First-principles data

| crystal | case | functional | remark | result |
|---|---|---|---|---|
| gaseous ZnHPh | name: hydrido(phenyl)zinc | binary-encounter-Bethe (BEB) theory on G0W0 levels//ωB97X-D3(BJ) | not checked against measurements | total electron-impact ionization cross section at 70 eV 17.4 Å²; total electron-impact ionization cross section at 100 eV 17.0 Å²; total electron-impact ionization cross section at 200 eV 13.8 Å²; total electron-impact ionization cross section at 500 eV 8.47 Å²; total electron-impact ionization cross section at 1000 eV 5.28 Å² |
| hydroxylated α-cristobalite SiO2(101) (single silanols, 4.9 OH/nm²) | band of the O-H stretch of weakly hydrogen-bonded OH bonded to Si (one mode per cell) at the reacting site after the step O-H* + Hf(MeCp)2Me(OMe) → O-Hf(MeCp)2Me* + MeOH, 1.6 nm² supercell | rev-vdW-DF2 | such values missed their lab check in r2SCAN+rVV10; the product may have lower forms | harmonic wavenumber 3596 cm-1 |
| amorphous oxide with a metal composition of In:Ga:Zn = 2:1:2 | O atom (bonded to 2 In and 1 Zn; 1.73 Å from the defect) at interstitial H (charge -1; as a hydroxyl; nearest metals Zn at 2.5 Å, In at 2.8 Å, In at 3.0 Å, In at 3.1 Å and Zn at 3.2 Å) | r²SCAN | such values missed their lab check; a learned potential made the glass; metals trap two of the electrons, and in HSE06 such forms are almost never as stable as charge +1 | quadrupole coupling C_Q of ¹⁷O 2.99 MHz; field-gradient asymmetry η 0.79 |
| amorphous In-Ga mixed oxide with a molar In-to-Ga ratio of 1:1 | In atom (bonded to 5 O; 3.43 Å from the defect) at an O vacancy (charge +2; the missing O was bonded to 1 In and 2 Ga; nearest metals Ga at 1.9 Å, Ga at 2.1 Å, In at 2.4 Å, In at 3.4 Å and In at 3.6 Å) | r²SCAN | such values missed their lab check, which had only other elements; a learned potential made the glass | quadrupole coupling C_Q of ¹¹⁵In -179 MHz; field-gradient asymmetry η 0.81 |
| F_O in amorphous In-Ga-Zn-O (In:Ga:Zn = 3:1:2) | - | HISS | a learned potential made the glass; not checked against measurements; some sites trap no further electrons; some of its traps are shallow in r2SCAN, and may ionise in a larger cell | standard deviation over sites of the transition level (+1/-1) 0.44 eV |
| (100)-oriented Si0.5Ge0.5 with a bare surface (tilted dimers, p(2×2) superstructure) | C atom (in C8H13Pt; bonded to H and 2 C; C-C 1.37 to 1.45 Å) of reacted Pt(MeCp)Me3 (split into C8H13Pt (on Ge and Si) and CH3 (on Si)), coverage = 0.82/nm2 | HSE06 ΔSCF on r²SCAN+rVV10 geometries | its lab check passed, but had no case like this; one random arrangement of the alloy; other products may be lower; less sure, as electrons probably drifted into a level that the hole pulls down | core-level C 1s binding energy (from the vacuum level of the adsorbate-free surface, calibrated to one measured line) 289.37 eV |
| gallium nitride (GaN) | Cd dopant on a Ga site neighboring a B dopant on a Ga site, charge 0, spin 1/2, about C1 symmetry, nucleus: Ga with 4 N at 1.94 to 2.00 Å, 3.28 Å from the atom with the most spin | HSE06 | the isotropic part lacks core polarization | principal ⁶⁹Ga hyperfine value (smallest in size) -12.0 MHz; principal ⁶⁹Ga hyperfine value (middle in size) -13.2 MHz; principal ⁶⁹Ga hyperfine value (largest in size) -13.8 MHz |
| H-covered Ge(001)-2×1 | reaction GeCl2(g) + H* → GeHCl2* (insertion in a surface bond) at a surface Sn atom next to Ge, 2.56 nm² cell | ωB97M-V//r²SCAN+rVV10 | not checked against measurements | adsorption energy before reaction (negative if bound) -0.72 eV; reaction energy (from the separated reactants to the product) -1.20 eV |
| c-BN | Si dopant on a B site neighboring a C dopant on a N site, charge +1, spin 1/2, about C3v symmetry, nucleus: N with 4 B at 1.56 to 1.58 Å, 2.43 Å from the atom with the most spin, mean of 3 alike | HSE06 | probably depends on the cell's size | principal ¹⁴N hyperfine value (smallest in size) 0.28 MHz; principal ¹⁴N hyperfine value (middle in size) 0.33 MHz; principal ¹⁴N hyperfine value (largest in size) 13.8 MHz; core-polarization part of the isotropic ¹⁴N hyperfine coupling -4.44 MHz |
| oxygen vacancy after N addition in the near-interface region of Al2O3 (amorphous) on In2O3(001) (bixbyite) | 2.4 Å inside the bixbyite In2O3 layer, measured from interface 1 | TASK | one site in one model; a metastable level in HSE06; the defect moves or rebonds away from this site; includes a wider rearrangement of the stack; an unsure charge correction; the same calculation in HSE06 missed its lab check | transition level above valence band of bixbyite In2O3 (+4/+3) 1.51 eV |
| fluorinated hexagonal (wurtzite) ZnO(10-10) with a surface F density of 11.9 nm⁻² | surface Zn atom (bonded to 2 F and O, and to Cl of the adsorbate; 1.2 Å below the adsorbate-free surface's top heavy atom) beside reacted SiMe3Cl (split into C3H9Si (on F) and Cl (on Zn)), coverage = 0.75/nm2 | HSE06 ΔSCF on r²SCAN+rVV10 geometries | its lab check passed, but had no case like this; the surface is metastable, as it has a lower form; its calibration, in a metal, may not carry over; other products may be lower | core-level Zn 2p3/2 binding energy (from the vacuum level of the adsorbate-free surface, calibrated to one measured line) 1028.91 eV |
| a single Ge adatom on monolayer 1T-PtSe2 | - | GGA-PBEsol | not checked against measurements | adsorption energy from the free atom (negative if bound) -2.658 eV |